Calculated properties

Compound, Case, Functional, Remark, Result
amorphous Al2O3 with 7.2 OH per nm², "B atom (bonded to 3 Cl, and to O of the surface) of intact adsorbed BCl3, coverage 0.90 per nm²", PBEsol ΔSCF on r2SCAN+rVV10 geometries, "its lab check passed, but had no case like this; one small patch, and a learned potential made the glass; the surface is metastable, as it has a lower form; a bond of the surface opens", B 1s XPS peak position on a binding-energy scale zeroed at the adsorbate-free surface's vacuum level and calibrated with one measured line 198.06 eV
bare a-InGaZnO₄, "B atom (in BCl2; bonded to 2 Cl, and to O of the surface) of reacted BCl3 (split into BCl2 (on O and Zn) and Cl (on Ga)), adsorbed at an areal density of 0.86/nm²", r2SCAN ΔSCF on r2SCAN+rVV10 geometries, "its lab check passed, but had no case like this; one small patch, and a learned potential made the glass; other products may be lower", B 1s XPS peak position on a binding-energy scale zeroed at the adsorbate-free surface's vacuum level and calibrated with one measured line 198.93 eV
bare Ru(0001), "B atom (bonded to 3 H, and to 3 Ru of the surface) of intact adsorbed BH3, coverage 0.99 per nm²", r2SCAN ΔSCF on r2SCAN+rVV10 geometries, "its lab check passed, but had no case like this", B 1s core-electron binding energy (CEBE) from E_F on a scale anchored to one measured line 188.77 eV
"Si(100)-(2×1), with one NH2 and one H on each dimer, and every NH2 on the same side of the row", "B atom (bonded to 3 Cl, and to N of the surface) of intact adsorbed BCl3, coverage 0.85 per nm²", PBEsol ΔSCF on r2SCAN+rVV10 geometries, "its lab check passed, but had no case like this", B 1s XPS peak position on a binding-energy scale zeroed at the adsorbate-free surface's vacuum level and calibrated with one measured line 196.90 eV
"dried amorphous SiO2, with strained, exposed Si and 1.4 free OH per nm²", "B atom (in BCl2; bonded to 2 Cl, and to O of the surface) of reacted BCl3 (split into BCl2 (on O) and Cl (on Si)), coverage 0.69 per nm²", r2SCAN ΔSCF on r2SCAN+rVV10 geometries, "its lab check passed, but had no case like this; one small patch, and a learned potential made the glass; the surface is metastable, as it has a lower form; other products may be lower", B 1s XPS peak position on a binding-energy scale zeroed at the adsorbate-free surface's vacuum level and calibrated with one measured line 199.26 eV
hydroxylated (1̄11) surface of monoclinic HfO₂ with 2.3 terminal and 2.3 bridging OH groups per nm², "B atom (in B2H6; bonded to 3 H, and to O of the surface) of reacted B2H6 (rearranged), adsorbed at an areal density of 0.76/nm²", HSE06 ΔSCF on r2SCAN+rVV10 geometries, "its lab check passed, but had no case like this; other products may be lower", B 1s XPS peak position on a binding-energy scale zeroed at the adsorbate-free surface's vacuum level and calibrated with one measured line 195.52 eV
pristine (0001) facet of β-phase Si₃N₄, "B atom (in BCl2; bonded to 2 Cl, and to N of the surface) of reacted BCl3 (split into BCl2 (on N and Si) and Cl (on Si)), adsorbed at an areal density of 0.67/nm²", r2SCAN ΔSCF on r2SCAN+rVV10 geometries, "its lab check passed, but had no case like this; the surface is metastable, as it has a lower form; other products may be lower; less sure, as electrons probably drifted into a level that the hole pulls down", B 1s XPS peak position on a binding-energy scale zeroed at the adsorbate-free surface's vacuum level and calibrated with one measured line 198.70 eV
(110) surface of molybdenum with a 2×1 superstructure of oxygen in threefold hollows at half-monolayer coverage, "B atom (bonded to 4 H and B; 2.5 Å above the adsorbate-free surface's top heavy atom) of intact adsorbed B2H6, adsorbed at an areal density of 0.89/nm²", PBEsol ΔSCF on r2SCAN+rVV10 geometries, "its lab check passed, but had no case like this; at best metastable, as a reacted form is lower", B 1s core-electron binding energy (CEBE) from E_F on a scale anchored to one measured line 189.90 eV
clean RuAl(110) slab, "B atom (bonded to 3 C, and to 2 Ru of the surface) of intact adsorbed BMe3, adsorbed at an areal density of 1.00/nm²", r2SCAN ΔSCF on r2SCAN+rVV10 geometries, "its lab check passed, but had no case like this", B 1s core-electron binding energy (CEBE) from E_F on a scale anchored to one measured line 188.51 eV
"bare NiSi(010), in the setting Pnma, whose b is the shortest axis", "B atom (in B2H5; bonded to 3 H and B, and to Si and Ni of the surface) of reacted B2H6 (split into B2H5 (on Ni and Si) and H (on Si)), coverage 0.89 per nm²", RPBE ΔSCF on r2SCAN+rVV10 geometries, "its lab check passed, but had no case like this; the thin slab distorts; the surface is metastable, as it has a lower form; other products may be lower", B 1s core-electron binding energy (CEBE) from E_F on a scale anchored to one measured line 190.12 eV
gaseous triisopropoxyborane (B(OiPr)3), "B atom (bonded to 3 O), one molecule in free space", PBEsol ΔSCF on r2SCAN+rVV10 geometries, -, "B 1s ionization potential (IP, relative to vacuum, aligned to one experimental line) 197.41 eV; XPS chemical shift of B 1s vs. B bonded to 3 Cl in BCl₃(g) -2.57 eV"
gaseous borazine, "B atom (bonded to H and 2 N; one of 3 alike), isolated molecule", r2SCAN ΔSCF on r2SCAN+rVV10 geometries, -, "B 1s ionization potential (IP, relative to vacuum, aligned to one experimental line) 196.15 eV; XPS chemical shift of B 1s vs. B bonded to 3 Cl in BCl₃(g) -3.83 eV; initial-state term of ΔE_B(B 1s) relative to B attached to 3 Cl in BCl₃ gas -4.22 eV; electronic relaxation part of the boron 1s XPS shift, referenced to B attached to 3 Cl in BCl₃ vapour 0.39 eV"
bare Co(0001), "B atom (in BCl; bonded to Cl, and to 3 Co of the surface) of reacted BCl3 (split into BCl (on Co) and 2 × Cl (on Co)), coverage 1.19 per nm²", r2SCAN ΔSCF on r2SCAN+rVV10 geometries, "its lab check passed, but had no case like this; other products may be lower", B 1s core-electron binding energy (CEBE) from E_F on a scale anchored to one measured line 189.07 eV
amorphous HfO2 between TiN(001) electrodes with 5.2 more O per nm², added B atom (bonded to 3 O at 1.36 to 1.42 Å; 2.4 Å into the amorphous HfO2 from the electrode's outer plane) at interstitial B (2.4 Å into the amorphous HfO2 from the electrode's outer plane) in a stack, r2SCAN ΔSCF, "atoms' shifts narrowly missed their lab check; one small model of the interface; the stack has a lower, rebuilt form; includes a wider rearrangement of the stack; the oxide's binding energies are probably too high", BE(B 1s) from the Fermi level after calibration against a single measured line 192.15 eV
clean (001) face of TiSi₂ in the C54 structure, "B atom (in B2H6; bonded to 3 H, and to Si and Ti of the surface) of reacted B2H6 (rearranged), adsorbed at an areal density of 0.64/nm²", PBEsol ΔSCF on r2SCAN+rVV10 geometries, "its lab check passed, but had no case like this; the thin slab distorts; the surface is metastable, as it has a lower form; other products may be lower", B 1s core-electron binding energy (CEBE) from E_F on a scale anchored to one measured line 189.09 eV
adsorbate-free W(110), "B atom (bonded to 4 H and B) of intact adsorbed B2H6, adsorbed at an areal density of 0.88/nm²", PBEsol ΔSCF on r2SCAN+rVV10 geometries, "its lab check passed, but had no case like this; partly dissociated, with a bond stretched by over 18%; at best metastable, as a reacted form is lower", B 1s core-electron binding energy (CEBE) from E_F on a scale anchored to one measured line 188.91 eV